formula; symmetry; system; functional; result
Mg3HgS4; P-43m; -; r²SCAN; hole mass (harmonic mean over directions) 0.586 m_e
Ti2AgAl3; Cmmm; +0.75% biaxial strain in the (010) plane; r²SCAN; "lattice constant a 3.983 Å; lattice constant b 12.34 Å; lattice constant c 3.951 Å; density 4.865 g/cm³; mean distance to the nearest neighbour 2.804 Å; shortest distance from Ag to its first shell of neighbours 2.805 Å"
ordered AgI₀.₅Cl₀.₅; P4/mmm; -; r²SCAN; volume 25.2 Å³ per atom
Zn2RuGa3; R-3m; -; PET-OMat-S (machine-learned potential); bulk modulus 92 GPa